DFT results

crystal & symmetry & case & method & remark & result \\
\hline
Mg$_3$Pd$_2$Ag$_3$ & P$\bar{6}$2m & (10$\bar{1}$0) face, 12.6 Å film & r2SCAN+SOC & - & density of states within about 0.2 eV of the Fermi level 0.307 states/eV per atom \\
NiCuIn$_4$ & - & thin (101)-oriented layer, about 7 Å thick ({111} on the underlying cubic axes), with Sn for the outermost In & GGA-PBEsol & - & density of states within about 0.2 eV of the Fermi level 0.473 states/eV per atom \\
Ru$_3$Co$_2$Ni & P3m1 & (11$\bar{2}$0) face, 7.9 Å film & LDA & - & density of states within about 0.2 eV of the Fermi level 1.369 states/eV per atom; spin polarisation near the Fermi level -33.94 %; largest spin moment on one atom 1.848 μB \\
Hf2ZrNbN3 & R3m & (11-20) surface, 7.9 Å film & GGA-PBEsol & - & density of states within about 0.2 eV of the Fermi level 0.568 states/eV per atom \\
MgNi$_6$In$_5$ & C2/m & (100) face, 6.5 Å film & r2SCAN+rVV10 & - & density of states within about 0.2 eV of the Fermi level 0.568 states/eV per atom \\
FeIr$_2$Rh & I$\bar{4}$m2 & (100) face, 3.8 Å film & optB88-vdW & - & density of states within about 0.2 eV of the Fermi level 1.167 states/eV per atom; spin polarisation near the Fermi level -4.51 %; largest spin moment on one atom 3.141 μB \\
Co2CuAl4 & I4/mmm & - & r²SCAN & - & density of states within about 0.2 eV of the Fermi level 0.647 states/eV per atom \\
Ba$_4$Ga & I4/m & (001) face, 12.5 Å film & WC & - & density of states within about 0.2 eV of the Fermi level 1.333 states/eV per atom \\
Ta$_4$Mo$_3$ & C2/m & (001) face, 14.1 Å film & r²SCAN & - & density of states within about 0.2 eV of the Fermi level 0.903 states/eV per atom \\
Ru5Ni2 & R-3m & - & HSE & - & density of states within about 0.2 eV of the Fermi level 0.938 states/eV per atom \\
BaPdAg$_2$ & R$\bar{3}$m & (11$\bar{2}$0) face, 9.3 Å film & HSE & - & density of states within about 0.2 eV of the Fermi level 0.418 states/eV per atom \\
BaAg$_5$Ga$_2$ & Immm & (010) face, 3.8 Å film & HSE & - & density of states within about 0.2 eV of the Fermi level 0.398 states/eV per atom \\
MgPd$_5$Al$_4$ & P4/mmm & - & GGA-PBEsol & - & density of states within about 0.2 eV of the Fermi level 0.354 states/eV per atom \\
NbIr$_8$ & I4/mmm & (100) face, 8.2 Å film & r²SCAN & - & density of states within about 0.2 eV of the Fermi level 1.089 states/eV per atom \\
AgZn$_4$ & C2/m & (001) face, 11.0 Å film & HSE12s & - & density of states within about 0.2 eV of the Fermi level 0.214 states/eV per atom \\
Ge$_3$Si$_6$C & R3m & - & GGA-PBEsol & - & density of states within about 0.2 eV of the Fermi level 0.095 states/eV per atom \\
Co$_3$PtNi$_3$ & P6$_3$/m & (0001) face, 4.1 Å film & r²SCAN & - & density of states within about 0.2 eV of the Fermi level 1.002 states/eV per atom; spin polarisation near the Fermi level -73.69 %; largest spin moment on one atom 2.133 μB \\
Sr$_2$Ir$_2$Si & C2/c & (100) face, 9.6 Å film & r²SCAN & - & density of states within about 0.2 eV of the Fermi level 0.685 states/eV per atom \\
Pd$_2$CuSn$_4$ & R$\bar{3}$m & (0001) face, 9.0 Å film & SOGGA & - & density of states within about 0.2 eV of the Fermi level 0.628 states/eV per atom \\
KMnTe$_2$ & I$\bar{4}$m2 & (100) face, 4.3 Å film & r²SCAN & - & density of states within about 0.2 eV of the Fermi level 0.511 states/eV per atom; spin polarisation near the Fermi level 69.36 %; largest spin moment on one atom 4.185 μB \\
YNi$_2$Ga & R$\bar{3}$m & - & HSE & - & density of states within about 0.2 eV of the Fermi level 0.457 states/eV per atom; mean Fermi velocity 6.648 10⁵ m/s \\
MgPt$_2$In & I4/mmm & (100) face, 8.3 Å film & r2SCAN+rVV10 & doubtful & density of states within about 0.2 eV of the Fermi level 0.397 states/eV per atom \\
BaIrAs2 & - & (001) film, about 11 Å thick (on the ordered crystal's own axes) & HISS & - & density of states within about 0.2 eV of the Fermi level 0.336 states/eV per atom \\
Ti$_2$TaSi$_2$ & P4/mbm & - & MS1 & - & density of states within about 0.2 eV of the Fermi level 0.431 states/eV per atom \\